Computed values

Compound; Symmetry; Method; Computed smallest direct gap [eV]
tetragonal TiZnCu2S4; I-42m, tetragonal; DD-RSH-CAM+SOC; 2.307